Computed values

formula; system; method; remark; result
F-43m BN(110) on Pnma ThSe2(100); -; r2SCAN+rVV10; -; "work of separation 0.24 J/m²; shortest distance across 2.72 Å; interface dipole 0.37 eV"
interface between WIr and AlN(10-10); -; r2SCAN; -; interface energy 2.81 J/m²
interstitial Cu at the SiO2/Si(110) interface, graded model; impurity sheet density 1.59×10¹⁴ cm⁻²; r2SCAN; "another sort of site lies lower; a nearly equal site gives another shift; an idealized interface; this method failed its lab check"; segregation energy (from the interior of Si) -0.05 eV
orthorhombic Y3Ge5(001)/cubic La(110) interface; -; r2SCAN+rVV10; -; "work of separation 2.46 J/m²; shortest distance across 2.80 Å; contact potential 1.48 eV"
cubic ZrN(100)/tetragonal WSi2(001) interface; -; r2SCAN+rVV10; -; "work of separation 3.13 J/m²; shortest distance across 1.83 Å; contact potential -2.43 eV"
hexagonal Hf(0001)/hexagonal Pt2Si3(0001) interface; -; r2SCAN+rVV10; -; "work of separation 4.17 J/m²; shortest distance across 2.57 Å; contact potential 0.13 eV"
interface between PtBi2 and AlN(0001); -; r2SCAN with HSE06 band edges; this method failed its lab check; "electron barrier 2.80 eV; hole barrier 2.80 eV"
P-doped NiSi(212)/Si(001) interface (P on Si site); impurity sheet density 1.69×10¹⁴ cm⁻²; r2SCAN; "a nearly equal site gives another shift; an idealized interface; this method failed its lab check"; "electron barrier 0.43 eV; hole barrier 0.35 eV"
orthorhombic HfSi(110)/SiC(110) (F-43m) interface; -; r2SCAN+rVV10; this method failed a lab check: work of separation; work of separation 3.02 J/m²
Ag(111)–Ti-terminated CaTiO3(010) interface; -; r2SCAN+rVV10; this method failed a lab check: a work of adhesion's change between two substrates; "work of separation 0.85 J/m²; work of adhesion (at most twice the metal's surface energy) 0.85 J/m²; contact angle 108 degrees"
interface between V2AlC and AlGaN2(10-10); -; r2SCAN with HSE06 band edges; this method failed its lab check; "electron barrier 1.72 eV; hole barrier 2.46 eV"
monoclinic Ta6S(100)/cubic HfO2(110) interface; -; r2SCAN+rVV10; -; "shortest distance across 2.02 Å; interface dipole 2.09 eV"
tetragonal MgH2(100)/tetragonal AgAlTe2(110) interface; -; r2SCAN+rVV10 with HSE06 band edges; -; "valence offset (film less substrate) -2.47 eV; conduction offset (film less substrate) 0.44 eV"
cubic CaSe(100)/cubic NiO(100) interface; -; r2SCAN+rVV10; -; "work of separation 0.68 J/m²; shortest distance across 2.74 Å; interface dipole 0.29 eV"
interface between TiAl and N-terminated diamond(110); -; r2SCAN; -; interface energy 3.56 J/m²
interface between YSb and H-terminated diamond(111); -; r2SCAN; -; interface energy 0.35 J/m²